Calculated properties

DFT (LDA) gives LiPd2Cu9 in P-3m1 a density of states within about 0.4 eV of the Fermi level of 0.321 states/eV per atom.
mTASK predicts that Al3As2Sb in I-4m2 (+2.25% biaxial strain in the (110) plane, other dimensions held) has a calculated band gap of 2.31 eV.